rev-vdW-DF2 predicts that the reaction 2 Ni(CO)4(g) + 3/2 [Al(CH3)3]2(g) → Ni2Al3(s) + 9/2 C2H6(g) + 8 CO(g) (remark: this method missed its lab check, putting depositions too far uphill) has an electronic reaction energy of 1.08 eV, a reaction free energy with each gas at 1 bar (200 °C) of -4.25 eV, a reaction free energy with each gas at 1 bar (300 °C) of -5.33 eV and a reaction free energy with each gas at 1 bar (400 °C) of -6.37 eV.
r2SCAN+rVV10//rev-vdW-DF2 gives the reaction Ni(tmeda)Cl2(g) + 3 SiH4(g) → NiSi2(s) + tmeda(g) + SiCl2(g) + 6 H2(g) (tmeda: tetramethylethylenediamine) (remark: this method missed its lab check, putting depositions too far uphill) an electronic reaction energy of 0.06 eV, a reaction free energy with each gas at 1 bar (200 °C) of -2.64 eV, a reaction free energy with each gas at 1 bar (300 °C) of -3.14 eV and a reaction free energy with each gas at 1 bar (400 °C) of -3.65 eV.
r2SCAN+rVV10//rev-vdW-DF2 predicts that the reaction WO2Cl2(g) + 3/2 Si2H6(g) → W(s) + SiCl2(g) + 2 SiO(g) + 9/2 H2(g) (remark: this method missed its lab check, putting depositions too far uphill) has an electronic reaction energy of 3.96 eV, a reaction free energy with each gas at 1 bar (200 °C) of 0.76 eV, a reaction free energy with each gas at 1 bar (300 °C) of 0.16 eV and a reaction free energy with each gas at 1 bar (400 °C) of -0.45 eV.
optB88-vdW//rev-vdW-DF2 gives the reaction HfBr$_4$(g) + 2 Si$_2$H$_6$(g) → HfSi$_2$(s) + 2 SiBr$_2$(g) + 6 H$_2$(g), per HfBr$_4$ consumed (remark: this method missed its lab check, putting depositions too far uphill) an electronic reaction energy of 3.20 eV, a reaction free energy with each gas at 1 bar (200 °C) of 0.23 eV, a reaction free energy with each gas at 1 bar (300 °C) of -0.32 eV and a reaction free energy with each gas at 1 bar (400 °C) of -0.88 eV.
r2SCAN+rVV10//rev-vdW-DF2 gives the conversion of 5 gaseous Ti(C$_6$H$_6$)$_2$, 2 gaseous Si$_2$Cl$_6$ and 6 gaseous H$_2$ into solid Ti$_5$Si$_4$, 10 gaseous C$_6$H$_6$ and 12 gaseous HCl (remark: this method missed its lab check, putting depositions too far uphill) an electronic reaction energy of 2.60 eV, a reaction free energy with each gas at 1 bar (200 °C) of -3.47 eV, a reaction free energy with each gas at 1 bar (300 °C) of -4.74 eV and a reaction free energy with each gas at 1 bar (400 °C) of -5.99 eV.
optB88-vdW//rev-vdW-DF2 predicts that the reaction HfCp2Cl2(g) + SiHCl3(g) + 7 H2(g) → HfSi(s) + 5 C2H4(g) + 5 HCl(g) (remark: this method missed its lab check, putting depositions too far uphill) has an electronic reaction energy of 5.94 eV, a reaction free energy with each gas at 1 bar (200 °C) of 4.98 eV, a reaction free energy with each gas at 1 bar (300 °C) of 4.65 eV and a reaction free energy with each gas at 1 bar (400 °C) of 4.35 eV.
RPBE//rev-vdW-DF2 predicts that the reaction Cu(hfac)(vtms)(g) + 2 Al(CH3CH(CH2)CH3)3(g) → CuAl2(s) + vtms(g) + 19/8 CH3C(CH2)CH3(g) + 13/2 CH2CCH2(g) + 2 H2O(g) + 6 HF(g) (hfac: hexafluoroacetylacetonate, vtms: vinyltrimethylsilane, SiC5H12) (remark: this method missed its lab check, putting depositions too far uphill) has an electronic reaction energy of 9.00 eV, a reaction free energy with each gas at 1 bar (200 °C) of -3.57 eV, a reaction free energy with each gas at 1 bar (300 °C) of -5.93 eV and a reaction free energy with each gas at 1 bar (400 °C) of -8.27 eV.
optB88-vdW//rev-vdW-DF2 predicts that the reaction Ni(acac)2(g) + CH3OH(g) → Ni(s) + 2 Hacac(g) + HCHO(g) (Hacac: acetylacetone (enol), acac: acetylacetonate) (remark: this method missed its lab check, putting depositions too far uphill) has an electronic reaction energy of 0.78 eV, a reaction free energy with each gas at 1 bar (200 °C) of -0.24 eV, a reaction free energy with each gas at 1 bar (300 °C) of -0.42 eV and a reaction free energy with each gas at 1 bar (400 °C) of -0.59 eV.
r2SCAN+rVV10//rev-vdW-DF2 gives the reaction 1/4 [CuCl]4(g) + 1/2 HCOOH(g) → Cu(s) + 1/2 CO2(g) + HCl(g) (remark: this method missed its lab check, putting depositions too far uphill) an electronic reaction energy of -0.19 eV, a reaction free energy with each gas at 1 bar (200 °C) of -0.66 eV, a reaction free energy with each gas at 1 bar (300 °C) of -0.74 eV and a reaction free energy with each gas at 1 bar (400 °C) of -0.82 eV.
r2SCAN+rVV10//rev-vdW-DF2 gives the reaction ZrCpCl3(g) + 3 SiH2I2(g) → ZrSi2(s) + CpH(g) + SiI4(g) + 3 HCl(g) + 2 HI(g) (remark: this method missed its lab check, putting depositions too far uphill) an electronic reaction energy of 5.04 eV, a reaction free energy with each gas at 1 bar (200 °C) of 3.39 eV, a reaction free energy with each gas at 1 bar (300 °C) of 3.07 eV and a reaction free energy with each gas at 1 bar (400 °C) of 2.75 eV.
optB88-vdW//rev-vdW-DF2 gives the reaction Al(CH3CH(CH2)CH3)3(g) + NiCp(NO)(g) → NiAl(s) + 4/5 CpH(g) + CH3CH(CH3)CH3(g) + 2 CH3C(CH2)CH3(g) + CO(g) + 3/5 H2(g) + 1/2 N2(g) (remark: this method missed its lab check, putting depositions too far uphill) an electronic reaction energy of -1.40 eV, a reaction free energy with each gas at 1 bar (200 °C) of -4.52 eV, a reaction free energy with each gas at 1 bar (300 °C) of -5.10 eV and a reaction free energy with each gas at 1 bar (400 °C) of -5.68 eV.
optB88-vdW//rev-vdW-DF2 gives Ti(C$_6$H$_6$)$_2$(g) + 2 SiH$_3$CH$_3$(g) → TiSi$_2$(s) + 2 C$_6$H$_6$(g) + 2 H$_2$(g) + 2 CH$_4$(g) (remark: this method missed its lab check, putting depositions too far uphill) an electronic reaction energy of -2.13 eV, a reaction free energy with each gas at 1 bar (200 °C) of -3.62 eV, a reaction free energy with each gas at 1 bar (300 °C) of -3.93 eV and a reaction free energy with each gas at 1 bar (400 °C) of -4.25 eV.